First-principles data

When Na2NiO6 [R-3] (in the Na2PdO6 lattice) is calculated with DFT-PBEsol, the computed band-gap energy is 0.00 eV.
We ran r2SCAN+rVV10 on In3GaSe3S [P3m1] and found that its lowest zone-centre optic mode frequency (negative when imaginary) is 23.15 1/cm.
We ran DFT-PBE on In2NiAg2Cu7 [Pmm2] (in the Pt2NiAg2Cu7 lattice) and found that its mean density of states in a window of roughly ±0.4 eV centred on EF is 0.347 states/eV per atom.
When Na3Cd2 [P4/mmm] (at 2 GPa) is calculated with DFT-PBEsol, the mean atomic volume is 24.5 Å3/atom.